Calculations on GeMoSi [I4mm] with DFT-r2SCAN yield a lowest q = 0 optical phonon frequency ν_opt (minus sign if imaginary) of 198.3 cm^-1. Calculations on Sb4SeTe5 [C2/m] with PET-OMat-S+D3(BJ) (machine-learned potential) yield a lowest q = 0 optical phonon frequency ν_opt (minus sign if imaginary) of 44.87 cm^-1. Calculations on BInP2 [R3m] with WC yield a lowest q = 0 optical phonon frequency ν_opt (minus sign if imaginary) of 83.10 cm^-1. With DFT-PBE, we obtain for PbSe5Sn4 [I4/mmm] a lowest q = 0 optical phonon frequency ν_opt (minus sign if imaginary) of -42.30 cm^-1. With DFT-PBE, we obtain for Ca2F6Pb [P-3m1] a lowest q = 0 optical phonon frequency ν_opt (minus sign if imaginary) of 67.22 cm^-1. With DFT-PBE, we obtain for Ga5As4Sb [R3m] a lowest q = 0 optical phonon frequency ν_opt (minus sign if imaginary) of 37.60 cm^-1. Calculations on CrHTi [Amm2] with DFT-PBE yield a lowest q = 0 optical phonon frequency ν_opt (minus sign if imaginary) of 173.2 cm^-1. With PET-OMat-S+D3(BJ) (machine-learned potential), we obtain for Lu3Pt2NiBi3 [Imm2] a lowest q = 0 optical phonon frequency ν_opt (minus sign if imaginary) of 70.59 cm^-1. Calculations on LaNO4 [I4_1/amd] with MACE-MPA-0 (machine-learned potential) yield a lowest q = 0 optical phonon frequency ν_opt (minus sign if imaginary) of 105.7 cm^-1. Calculations on In3GaSe4 [Cm] with MACE-MPA-0+D3(BJ) (machine-learned potential) yield a lowest q = 0 optical phonon frequency ν_opt (minus sign if imaginary) of 45.36 cm^-1. With MACE-MPA-0 (machine-learned potential), we obtain for Ta2AsP [Imm2] a lowest q = 0 optical phonon frequency ν_opt (minus sign if imaginary) of 103.2 cm^-1. Calculations on Cl2HfP2Zr [Pm] with PET-OMat-S+D3(BJ) (machine-learned potential) yield a lowest q = 0 optical phonon frequency ν_opt (minus sign if imaginary) of 89.96 cm^-1. Calculations on MoO10SiV2 [P-4] with PET-MAD-S 1.6+D3(BJ) (machine-learned potential) yield a lowest q = 0 optical phonon frequency ν_opt (minus sign if imaginary) of 119.1 cm^-1. Calculations on CoRuSi2 [P2_1] with PET-OMat-S (machine-learned potential) yield a lowest q = 0 optical phonon frequency ν_opt (minus sign if imaginary) of 140.3 cm^-1. With PET-OMat-S (machine-learned potential), we obtain for BiGaInSb [R3m] a lowest q = 0 optical phonon frequency ν_opt (minus sign if imaginary) of 23.98 cm^-1. Calculations on C3Ta2V [Immm] with PET-OMat-S (machine-learned potential) yield a lowest q = 0 optical phonon frequency ν_opt (minus sign if imaginary) of 86.92 cm^-1.